DFT results

At the HSE06-D3(BJ)//r2SCAN+rVV10 level, the reaction O-H* + TiCp(OMe)3 → O-Ti(C5H5)(OMe)2* + MeOH (first ligand exchange) on hydroxylated anatase TiO2(001) with 4.7 terminal OH/nm² (1.28 nm² cell) (remark: r2SCAN+rVV10 missed its lab check on barriers; a higher saddle may lie on the way; a lower path may exist) shows an activation barrier (from the adsorbed state) of 0.57 eV, a transition-state energy (relative to the separated reactants) of -0.75 eV, a reverse barrier (from the adsorbed products) of 0.30 eV and an overall barrier (largest rise from any state to a later one, desorption included) of 0.57 eV.
According to r2SCAN+rVV10, the ligand transfer F* + SnCl2 → Cl* + SnFCl, which hands Cl to a top Hf atom (originally bonded to 5 F and 3 O) on m-HfO2(-111) fluorinated to 18.3 F per nm² (1.31 nm² cell) (remark: this method missed its lab check on barriers; a lower path may exist; the barrier may be largely the molecule's release from another site; the products lie above the transition state; the saddle covers only part of the step; the starting site has a lower form; the surface is metastable, as it has a lower form) has an activation barrier (from the adsorbed state) of 0.91 eV and a transition-state energy (relative to the separated reactants) of -0.23 eV.